Within DD-RSH-CAM, an interstitial P atom (Pᵢ) in α-Al₂O₃ (R3̄c, rhombohedral) (remark: the guest may have taken a host atom's site) is found to have a distance from the P atom to its nearest neighbour, Al (charge -3) of 2.10 Å.